| Crystal | System | Theory | Manganese solute magnetic moment [μ_B] |
|---|---|---|---|
| manganese at the (21-31) twin interface in hexagonal close-packed ruthenium | on Ru sites, solute coverage 3.21 atoms/nm² | LDA | 1.77 |